First-principles data

When the reaction OH* + APTES → C9H22NO3Si* + H2O (APTES = (3-aminopropyl)triethoxysilane) on OH-terminated amorphous SiO2 (4.1 OH nm⁻²) (1.45 nm² surface unit cell) is calculated with HSE06-D3(BJ)//r2SCAN+rVV10 (remark: r2SCAN+rVV10 missed its lab check on barriers; a lower path may exist; one patch of a glass that a learned potential made; the slab has a lower form), the energy barrier with respect to the adsorbed state is 1.75 eV and the ETS relative to the separated reactants is -0.06 eV.
We ran r2SCAN+rVV10 on the reaction SiH2(g) → SiH2* (addition to dangling bonds; the Si atom bridges the two sites) at two bonded surface atoms (bare Si and bare Si) on otherwise H-covered Si(110) (1.25 nm² cell) (remark: this method missed its lab check on barriers; no saddle was found) and found that its barrier height with respect to the start of the path is 0.00 eV.